{"formula": "rutile TiO2", "sg": "P42/mnm", "case": "Mg on Ti's site next to interstitial H, charge -1, C1 symmetry", "xc": "RPBE at r²SCAN's lattice", "remark": "the perfect host has unstable modes in r2SCAN", "H–O bond length at the defect [Å]": 0.981, "d(H···O) from the defect H to the closest acceptor it faces [Å]": 2.055}
{"formula": "cubic O₃Y₂", "sg": "Ia3̄, cubic", "case": "Hᵢ-Ge_{Y} associate, charge state +2, C1 symmetry", "xc": "HSE06 at r²SCAN's lattice", "H–O bond length at the defect [Å]": 0.983, "d(H···O) from the defect H to the closest acceptor it faces [Å]": 1.779}